First-principles data

crystal & space group & case & method & remark & result \\
\hline
LaIrGe$_3$ & No. 107 & (100) surface plane, 6.7 Å film & GGA-PBE & - & workfunction 4.03 eV \\
PtCuSn$_2$ & No. 164 & (11$\bar{2}$0) surface plane, 4.1 Å film & GGA-PBEsol & - & ⟨d$_{NN}$⟩ 2.628 Å; film thickness (nucleus to nucleus) 2.901 Å; min. internuclear distance 2.614 Å \\
CsLiTeO$_4$ & No. 82 & (100) surface plane, 12.1 Å film & PBE+D3(BJ) & - & valence band maximum below the vacuum level 6.61 eV \\
vacancy-ordered double perovskite K2PtBr6 & Fm-3m & (111) surface, 12.2 Å film & r2SCAN+rVV10 & - & valence band maximum below the vacuum level 6.60 eV \\
SnSb$_2$Se$_2$Te$_2$ & No. 166 & point defect Ge$_\text{Sn}$, 1 in 4 & r²SCAN & - & cell parameter a 4.236 Å; unit cell dimension c 38.29 Å; mean distance between the dopant and its 6 nearest neighbours 2.858 Å; change in average atomic volume -1.060 % \\
WMoTeSSe$_2$ & No. 6 & - & LDA & doubtful & m$_e$* 0.55 m_e \\
La$_2$BiGaBr$_3$ & No. 123 & - & GGA-PBEsol & - & formation energy -1.06 eV per atom \\
BiSb$_3$SeTe$_5$ & No. 8 & point defect Va$_\text{Te}$ (q = 0) (site 2 of 5), 30-atom cell & HSEsol & - & computed largest energy gap near the Fermi level 0.296 eV \\